DFT results

HSE06 hybrid DFT gives monoclinic MgPbCdCuTe₄ [P2/m] a formation energy of -0.37 eV/atom.
DFT (PBEsol) predicts that tetragonal Na₂Ca₂PAs [P4mm] (remark: doubtful) has a hole effective mass (harmonic mean over directions) of 3.001 m0.